formula, space group, method, L*, redness (a*), b*, chroma C*
intermetallic Y2Pt3ZnAl4, P-4m2, r2SCAN, 81, 2, 12, 12